Simulation summary

Task: estimate the r2SCAN+rVV10 result for the MnPS3 (001) [C2/m]/KCl (100) [Fm-3m] interface.
Answer: work of separation 0.208 J/m², shortest distance across 3.59 Å and interface dipole 0.0990 eV

Q: What does r2SCAN+rVV10 give for P63/m Nb3Se4(10-10) on P-4m2 InGaAs2(100) [zincblende (110)] (remark: this method failed a lab check: work of separation)?
A: The work of separation is 0.981 J/m².